Simulation summary

At the HSE06 level, ScGeSbTe4 (Cm) shows a calculated max. energy gap near EF of 0.560 eV and a calculated HOMO-LUMO gap of 0.560 eV. At the PBEsol level, Cu(Sn) in HgPbSn₂Te₄ (No. 47) (1/8 substitution) shows an average DOS within approximately ±0.4 eV of the Fermi level of 0.345 states/eV per atom. According to PBEsol, La₄Pt₄Sr(100) (No. 87) (19.1 Å thick layer) has a surface energy γ of 0.74 J/m². According to r2SCAN, AgCaMoO₆Sr (No. 8) has an avg. distance from Ca to its 5 NNs of 2.383 Å and an avg. distance from Sr to its 5 NNs of 2.512 Å. At the PBEsol level, neutral Te(I) in AgIIn₂Te₃ (No. 1) (pure-element reservoirs, 28-atom supercell) shows a ΔEf of 1.39 eV. At the AM05 level, SScSe(100) (No. 2) (7.4 Å thick layer) shows a calculated lowest direct bandgap of 0.666 eV. At the LDA level, neutral Ga(Al) in a sheet of AlGaS₃ (pure-element reservoirs, 20-atom supercell) (remark: doubtful: it includes the strain energy of another functional's geometry) shows a ΔEf of 1.46 eV. According to rVV10, BrCa₂FeO₃ (No. 129) (remark: not the ground state) has a calculated energy gap of 0.00 eV.